Simulation summary

HSE03 gives Sn$_4$Cu$_3$PdLa$_2$ (space group #21) a density of states within about 0.4 eV of the Fermi level of 0.375 states/eV per atom.

PBEsol predicts that HfCo4Al3 (space group P4/mmm) has a density of states within about 0.4 eV of the Fermi level of 0.589 states/eV per atom, a spin polarisation near the Fermi level of 11.85 % and a largest spin moment on one atom of 0.205 μB.